intermetallic Al3Sc (space group Pm-3m), ordered fcc (L1_2), tensile axis ∥ [210], σij = 0 except for the axial component / DFT (r2SCAN) / lowest phonon frequency (over a small supercell's wavevectors without the translations, negative if imaginary, at 15% tensile strain) 0.43 THz